Computed values

Formula, Case, Theory, Remark, Thermochemical onset at 0 K [eV]
gas-phase ion-pair formation e⁻ + W(vtms)(CO)4 → W(vtms)(CO)3⁻ (rearranged) + CO⁺ + e⁻, vtms: vinyltrimethylsilane, r²SCAN-D4//ωB97X-D3(BJ), not checked against measurements, 13.91
gas-phase ion-pair formation e⁻ + VH(NHMe)3 → VH(NHMe)2⁻ + NHMe⁺ (rearranged) + e⁻, -, B2GP-PLYP-D3(BJ)//ωB97X-D3(BJ), not checked against measurements, 8.73
gas-phase dissociative ionization e⁻ + SeMe(tBu) → Se(tBu) + CH3⁺ + 2 e⁻, -, r²SCAN-D4//ωB97X-D3(BJ), not checked against measurements, 12.62
gas-phase dissociative electron attachment e⁻ + MoCp(OH)2 → Mo(OH)2⁻ + Cp, -, CCSD(T)//ωB97X-D3(BJ), not checked against measurements; a ground state's spin is unsure, 2.80